Simulation summary

## amorphous In-Ga-Zn oxide (In:Ga:Zn = 2:2:1), Ga atom (bonded to 4 O at 1.80 to 1.88 Å), defect-free, quenched sample 3
HSE06 on r²SCAN geometries results
remark: such values missed their lab check; a learned potential made the glass
C_Q (e²qQ/h) of ⁷¹Ga: 16.3 MHz

## InGaZnO4 [P2/m], Os on Ga's site, with its cations ordered, net spin 2 μB at charge +3 and 1 μB at charge +2
DFT (r2SCAN) results
remark: such values missed their lab check
reorganization energy in charge state +3, from the optimized geometry of charge state +2: 0.82 eV
Huang–Rhys S of the final charge state +3 after a vertical transition at the geometry of charge state +2: 24
effective mode energy in charge state +3, one-dimensional +3/+2 configuration coordinate: 28 meV
reorganization energy in charge state +2, from the optimized geometry of charge state +3: 0.84 eV
Huang–Rhys S of the final charge state +2 after a vertical transition at the geometry of charge state +3: 24
effective mode energy in charge state +2, one-dimensional +3/+2 configuration coordinate: 29 meV

## bare (0001)-oriented ruthenium surface, C atom (bonded to 3 H and C; one of 2 alike) of intact adsorbed AlMe2(OiPr), coverage 0.99 × 10¹⁴ cm⁻²
PBEsol ΔSCF on r²SCAN+rVV10 geometries results
remark: its lab check passed, but had no case like this; at best metastable, as a reacted form is lower
C 1s BE (vs. E_F, one-point calibration to experiment): 284.67 eV

## Si2Cl6 bound to the silicon-terminated (10-11) face of hexagonal-phase MoSi2
detailed balance with unit sticking on r²SCAN+rVV10//rev-vdW-DF2 results
remark: the same calculation in rev-vdW-DF2 missed its lab check on binding energies
log10 of the rate constant for desorption in s⁻¹ at 200 °C: 11.6
log10 of the rate constant for desorption in s⁻¹ at 300 °C: 12.4
log10 of the rate constant for desorption in s⁻¹ at 400 °C: 13.0

## Mg-Si co-doped wurtzite GaN with 8.33% Mg and 8.33% Si on the cation sites, zero stress, one Ga40Mg4Si4N48 special quasirandom structure (SQS)
r²SCAN+rVV10 results
average Born dynamical charge of Ga transverse to the c axis: 2.63 e
average Born effective charge of Ga along the c axis: 2.77 e
average Born dynamical charge of Mg transverse to the c axis: 1.85 e
average Born effective charge of Mg along the c axis: 1.98 e
average Born dynamical charge of Si transverse to the c axis: 3.18 e
average Born effective charge of Si along the c axis: 3.19 e

## Mo(C2H5)F4* + H* → MoF4* + C2H6* on Mo(110)
RPBE//rev-vdW-DF2 results
remark: this method puts whole depositions too far uphill
ΔE of reaction with adsorbates at infinite separation: -0.41 eV

## polar Pca2_1 Hf0.5Zr0.5O2(001) slab between the (110) faces of two nickel electrodes shorted together, ordered alloy, 8 cation layers thick, Ni (fcc) strained to the film's in-plane lattice, single-domain state, abrupt interfaces, polarization zero at cubic fluorite, layer 1 on the negative bound-charge side
r²SCAN+rVV10 results
remark: not checked against measurements
cation ⟨q_Bader⟩ in cation layer 1: 2.57 e
cation ⟨q_Bader⟩ in cation layer 2: 2.67 e
cation ⟨q_Bader⟩ in cation layer 3: 2.67 e
cation ⟨q_Bader⟩ in cation layer 4: 2.67 e
cation ⟨q_Bader⟩ in cation layer 5: 2.67 e
cation ⟨q_Bader⟩ in cation layer 6: 2.67 e

## gaseous WOCl
PBE0-D3(BJ) results
electric dipole moment: 1.48 D
E_HOMO: -6.96 eV
theoretical HOMO/LUMO gap, ΔE(H-L): 3.81 eV
ZPE: 9.2 kJ/mol
standard molar entropy at 298 K: 309 J/(mol K)

## Mo–O scission by 2 HF(aq) in the MoO2(OH)-OMoO2OH cluster representing MoO3, extra explicit H2O: 3, etchant: 1 M and pre-associated, path: alternative to the lowest found, first step: metal binds the incoming group
ωB97M-V/C-PCM//B3LYP-D4 results
remark: this method missed its lab check; the metal has fewer neighbors than in many solids, so may react far more easily than its film; the metal may hold too few waters; ωB97M-V's barriers on metals are below measured ones; forms with a further bridge, which can be much lower, were left out
Δ‡G at 25 °C (greatest increase from the reactants or any preceding local minimum): 43.9 kJ/mol

## an adlayer of dmap on Ni/Si-terminated NiSi(111), 1.16 nm² cell, dmap: 1-dimethylamino-2-propoxide
rev-vdW-DF2 results
remark: not checked against measurements
E_form per adsorbate (average), coverage 0.9 nm⁻², gas-phase references CH4, H2O, NH3 and H2: 2.39 eV
E_form per adsorbate (average), coverage 1.7 nm⁻², gas-phase references CH4, H2O, NH3 and H2: 2.53 eV
E_form per adsorbate (average), coverage 2.6 nm⁻², gas-phase references CH4, H2O, NH3 and H2: 2.72 eV
E_form per adsorbate (average), coverage 3.5 nm⁻², gas-phase references CH4, H2O, NH3 and H2: 3.04 eV
E_form per adsorbate (average), coverage 4.3 nm⁻², gas-phase references CH4, H2O, NH3 and H2: 3.46 eV

## InP(100)-(2×2), ending in P dimers with one H each
HSE06 ΔSCF on r²SCAN+rVV10 geometries results
remark: its lab check passed, but had no case like this
BE(P 2p3/2) relative to E_vac for interior atoms ~6 Å beneath the surface (single-line experimental calibration): 133.21 eV

## Pt(111) (clean) vs. a-HfO2 (6.7 OH nm⁻²), initial uptake of tetrakis(dimethylamido)hafnium after the inhibitor butanethiol (100 Pa; a layer with a one-molecule gap in each cell wherever it stays), under 10 Pa of precursor
transition-state theory on rev-vdW-DF2//r²SCAN+rVV10 (no better than guessing on published processes) results
remark: this method missed its lab check on sticking probabilities; first steps on ideal surfaces, not a film's selectivity; one patch of a glass that a learned potential made; the limits are for a further step that takes 1 s or no time; this approach missed its lab check on selectivity; uptake on HfO2 is rough; uptake on Pt(111) is rough
lower limit of log10 r_uptake(Pt(111)) − log10 r_uptake(HfO2) at 150 °C: -24.8
lower limit of log10 r_uptake(Pt(111)) − log10 r_uptake(HfO2) at 250 °C: -21.9
upper end of the range of log10(rate on Pt(111) / rate on HfO2) for uptake at 150 °C: -23.7
upper end of the range of log10(rate on Pt(111) / rate on HfO2) for uptake at 250 °C: -19.2

## reaction GaH(NH3)(g) + e⁻ → GaH(g) + NH3⁺(g) + 2e⁻
PBE0-D3(BJ)//ωB97X-D3(BJ) results
remark: not checked against measurements
E_th (thermochemical, 0 K): 10.45 eV

## α-germanium, substitutional Ti dopant (Ti_Ge), spin-polarized, total moment 1 μB at charge state -1 and 2 μB at charge state -2, not the lowest-energy structure but a metastable one at charge state -1
HISS results
remark: it has rearranged away from the named sites; a lower state was found; this level is far from its measurements
configuration-coordinate difference ΔQ between the q = -1 and q = -2 equilibrium geometries: 1.76 amu^½ Å
maximum atomic displacement between charge states -1 and -2: 0.10 Å

## a-In–Ga–Zn–O with cation ratio In:Ga:Zn = 1:4:1, Ga atom (bonded to 4 O; 3.04 Å from the defect) at interstitial H (charge +1; as a hydroxyl; nearest metals In at 2.5 Å, In at 2.7 Å, Ga at 3.0 Å, In at 3.2 Å and In at 3.3 Å)
DFT (r2SCAN) results
remark: not checked against measurements; a learned potential made the glass; without the cell's charged background, about 0.2 eV higher per unit of positive charge; with the core hole its sign may differ
initial-state gallium 1s core-electron binding energy minus its mean value in the film without defects: -0.20 eV
Ga 1s binding energy shift without final-state effects, relative to the same atom in the absence of the defect: 0.09 eV

## baddeleyite-type hafnium(IV) oxide, Ca substituting for Hf (Ca_Hf)
DD-RSH-CAM results
d_NN(Ca–O) at q = +2: 2.15 Å
distance of the Ca atom from the lattice site, charge +2: 0.23 Å
d_NN(Ca–O) at q = +1: 2.15 Å
distance of the Ca atom from the lattice site, charge +1: 0.25 Å
d_NN(Ca–O) at q = 0: 2.20 Å
distance of the Ca atom from the lattice site, charge 0: 0.18 Å

## amorphous indium-zinc oxide (1:1 In:Zn), In atom (bonded to 5 O; 3.34 Å from the defect) at interstitial H (charge -1; as a hydroxyl; nearest metals In at 2.3 Å, In at 2.7 Å, Zn at 2.8 Å, In at 2.8 Å and Zn at 3.0 Å)
DFT (r2SCAN) results
remark: such values missed their lab check, which had only other elements; a learned potential made the glass; it may ionize in a larger cell; metals trap two of the electrons, and in HSE06 such forms are almost never as stable as charge +1; includes a lasting rearrangement of the glass
C_Q (e²qQ/h) of ¹¹⁵In: 223 MHz
electric-field-gradient (EFG) asymmetry η: 0.55

## amorphous indium-zinc oxide (1:3 In:Zn), O atom (neighbours Zn at 1.92 Å (which has 4 O), In at 2.09 Å (6 O), In at 2.15 Å (5 O)), quenched, defect-free, sample ID 1, 1 eV broadening applied, energy calibrant: measured ZnO peak
LAK with a full core hole on r²SCAN geometries results
remark: not checked against measurements; a learned potential made the glass
cross section at the 1st of 3 maxima in the O K-edge NEXAFS spectrum: 0.84 Mb
O K-edge XANES peak height (absolute cross section, 2nd of 3 peaks): 0.72 Mb
O K-edge XANES peak cross-section (peak 3 of 3): 0.85 Mb

## amorphous SiO2, reaction Si-O + HF → Si-F + H-O of one molecule with one Si-O bond, at one 1.62 Å bond picked for a low transition state, with the attacked Si bonded to 4 O, and the leaving O to 2 Si at an angle of 128° to the bond
r²SCAN+rVV10 results
remark: a learned potential made the glass
zero-point vibrational energy correction for the pre-reactive complex with respect to the separated molecule and glass: 0.07 eV
zero-point contribution to the energy of reaction (referenced to the isolated molecule and pristine glass): 0.11 eV

## H/Si(110) surface, H-covered everywhere but the reaction site, reaction Si2H6(g) → SiH3* + SiH3* (dissociative adsorption) at two bonded surface atoms (bare Ge and bare Ge), 1.25 nm² slab cell
rev-vdW-DF2//r²SCAN+rVV10 results
remark: r2SCAN+rVV10 missed its lab check on barriers
activation barrier relative to the adsorbed state: 0.85 eV
TS energy vs. separated reactants: 0.46 eV
barrier for the reverse reaction: 2.22 eV
overall reaction barrier, maximum energy rise from any state to a subsequent state: 0.85 eV

## hydrogenated a-SiC containing 42 atom % H (Si40C44H60 supercell), reaction Si-CH3 + NH3 → Si-NH2 + CH4 of one molecule with one Si-CH3 bond, single typical site, bond length 1.89 Å, first shell of target Si: 4 C, of leaving C: 3 H and 1 Si, angles to the bond at C: 111°, 111°, 112°
r²SCAN on r²SCAN+rVV10 geometries results
remark: not checked against measurements; the glass is a bond-switching model
ΔE(free molecule + empty glass → pre-reaction complex): 0.69 eV

## tetragonal lead(II) titanate [#99], Ru substituting for Ti (Ru_Ti)
DD-RSH-CAM results
remark: less sure for a partly filled d or f shell
(+1/0) level relative to the valence band maximum: 1.24 eV
(+1/0) level's depth below the conduction band minimum: 2.64 eV
(0/-1) level relative to the valence band maximum: 2.20 eV
(0/-1) level's depth below the conduction band minimum: 1.68 eV
(-1/-2) level relative to the valence band maximum: 2.52 eV
(-1/-2) level's depth below the conduction band minimum: 1.36 eV

## a-In–Ga–Zn–O with cation ratio In:Ga:Zn = 3:1:2, O atom (bonded to 1 In, 1 Ga and 1 Zn at 1.85 to 2.08 Å) (the lower in coupling of 2 such), sample 6, generated by quenching, no defect introduced
LAK on r²SCAN geometries results
remark: such values missed their lab check; a learned potential made the glass
¹⁷O NMR quadrupolar coupling parameter C_Q: 3.64 MHz

## interfacial O in the Ir(111)/two-layer graphene coincidence supercell, one solute atom per 0.83 nm², matched at 13:16 surface cells, rotated by 13.9°, graphene strained by -0.5% and -0.5%
r²SCAN+rVV10 results
remark: the same calculation in r2SCAN missed its lab check; an idealized interface, with no sites tried inside the graphene
Rice-Wang strengthening energy per solute atom (negative if embrittling) with the solute on the graphene fracture surface: 2.88 eV
change in the work of separation per area (solute on the graphene fracture surface): 0.56 J/m²

## clean Ge(001)-2×1, neutral Sn atom on Ge's site, 1.28 nm² cell
HSE06-D3(BJ)//r²SCAN+rVV10 results
remark: r2SCAN+rVV10 missed its lab check
layer-9-to-top-layer segregation energy, negative values favour segregation: -0.44 eV
E_seg(9→2), negative = favourable: -0.18 eV
segregation energy from the ninth to the third atomic layer (between the dimer rows), negative if favourable: -0.21 eV
E_seg(9→4), inter-row site, negative = favourable: -0.14 eV
ΔE_seg (L9 → L4, sub-dimer-row site), <0 favourable: 0.07 eV
E(layer 6) − E(layer 9): -0.01 eV

## CHCHCCHC on the (111) surface of nickel
rev-vdW-DF2 results
remark: this method missed its lab check
energy of formation from CH4(g) and H2(g): 5.66 eV

## lanthanum–titanium co-doped tetragonal ZrO2 (P42/nmc), on 6.25% and 3.12% of cation sites respectively, with 1.56% of O sites vacant as compensation, zero stress, one Zr29La2TiO63 special quasirandom structure (SQS)
r²SCAN+rVV10 results
average QTAIM atomic charge of La: 2.16 e
average QTAIM atomic charge of Zr: 2.69 e
average QTAIM atomic charge of Ti: 2.31 e
average QTAIM atomic charge of O: -1.34 e

## Cl segregant at the coincidence interface between Mo(110) and β-Si3N4(0001), most stable interstitial site, one solute atom per 1.05 nm², matched at 15:2 surface cells, rotated by 19.5°, Si3N4 strained by 3.6% and 1.5%
DFT (r2SCAN) results
remark: not checked against measurements; an idealized interface, with no sites tried inside the Si3N4
energy change on moving the solute from a substitutional site in bulk Mo to the segregation site: -3.41 eV

## clean NiAl(110) surface, surface Ni atom (bonded to 6 Al and 4 Ni, and to Al of the adsorbate; 0.2 Å below the adsorbate-free surface's top heavy atom) beside intact adsorbed AlHMe2, coverage 1.08 × 10¹⁴ cm⁻²
r²SCAN ΔSCF on r²SCAN+rVV10 geometries results
remark: its lab check passed, but had no case like this; partly dissociated, with a bond stretched by over 18%
Ni 2p3/2 BE (vs. E_F, one-point calibration to experiment): 852.89 eV
Ni 2p3/2 relative binding energy (substrate line set to zero): 0.02 eV
initial-state part of BE(Ni 2p3/2) − BE(substrate Ni 2p3/2): -0.03 eV
ΔBE_final(Ni 2p3/2) vs. substrate peak: 0.05 eV

## aqueous conversion of [Co(C2H6O7P2)(H2O)4] (octahedral, quartet, ligand bound by 2 phosphoryl O, protonated at alcohol O and phosphoryl O ×2) to [Co(C2H6O7P2)(H2O)3] (octahedral, quartet, ligand bound by 1 alcohol OH and 2 phosphoryl O, protonated at coordinated alcohol O and phosphoryl O ×2), balanced by liquid water; ligand, in any protonation state: 1-hydroxyethane-1,1-diphosphonate
ωB97M-V/SMD//B3LYP-D4 with no outer waters results
remark: not checked against measurements
ΔG° at 25 °C: 3.7 kJ/mol

## bare (111)-oriented copper surface, surface Cu atom (bonded to 9 Cu, and to 2 Ge of the adsorbate; 0.2 Å above the adsorbate-free surface's top heavy atom) beside intact adsorbed Ge2H6, coverage 1.14 × 10¹⁴ cm⁻²
r²SCAN+rVV10 results
remark: partly dissociated, with a bond stretched by over 18%; at best metastable, as a reacted form is lower
smallest bond length d(Cu–Cu): 2.54 Å
length of the longest copper–copper bond: 2.66 Å
length of the shortest copper–germanium bond to the adsorbate: 2.43 Å
longest Cu–Ge bond length to the adsorbate: 2.44 Å

## Li2AuGa [#216], structure optimized with r2SCAN
DFT-PBEsol results
specific Sharvin conductance, (001) plane: 0.848 ×10¹⁵ S/m²
specific Sharvin conductance, (110) plane: 0.824 ×10¹⁵ S/m²
specific Sharvin conductance, (111) plane: 0.838 ×10¹⁵ S/m²